Computed values

Task: estimate the optB88-vdW//rev-vdW-DF2 result for dissociation of adsorbed cyclo[C(C(CH$_{2}$)(CH$_{3}$))CHCHC(CH$_{2}$)CHCH] into cyclo[C(C(CH)(CH$_{3}$))CHCHC(CH$_{2}$)CHCH]* and H* on Ru(0001) (remark: the same calculation in rev-vdW-DF2 missed its lab check).
Answer: intrinsic activation energy of the surface step, from the adsorbed reactant 0.54 eV

Q: What does rev-vdW-DF2 give for the decomposition of surface-bound (CH$_{3}$)$_{3}$CNH to surface-bound (CH$_{3}$)$_{3}$CN and hydrogen adatom on Mo(110) (remark: this method missed its lab check)?
A: The intrinsic activation energy of the surface step, from the adsorbed reactant is 0.32 eV.